trigonal BaBi2O6 (barium bismuth oxide) (P-31m) by r2SCAN+rVV10 => density 6.98 g/cm³, energy above competing phases 8 meV/atom, cohesive energy 4.26 eV/atom
KCoP (P4/nmm) by r2SCAN+rVV10 => density 2.97 g/cm³, energy above competing phases -4 meV/atom, cohesive energy 3.64 eV/atom, states at Fermi level 0.51 per eV per atom
NiFe2VO6 (Pc) by r²SCAN => density 5.36 g/cm³
orthorhombic Re2O5F (Cmmm) by r²SCAN => density 7.22 g/cm³, energy above competing phases -27 meV/atom, cohesive energy 5.63 eV/atom, states at Fermi level 0.27 per eV per atom
monoclinic Li3In3Sn2Si (lithium indium tin silicide) (Cc) by r²SCAN => density 4.96 g/cm³, energy above competing phases 19 meV/atom, cohesive energy 2.83 eV/atom
cubic ScZrPt2 intermetallic (Fm-3m) by GGA-PBE => density 11.82 g/cm³, energy above competing phases 91 meV/atom, cohesive energy 6.42 eV/atom, states at Fermi level 0.92 per eV per atom
trigonal LiCaCuF6 (lithium calcium copper fluoride) (P-31c) by r²SCAN => density 3.47 g/cm³, cohesive energy 4.32 eV/atom
tetragonal ScV2H7 (scandium vanadium hydride) (P4/nmm) by r²SCAN => density 3.84 g/cm³, energy above competing phases 46 meV/atom, cohesive energy 3.34 eV/atom, states at Fermi level 0.17 per eV per atom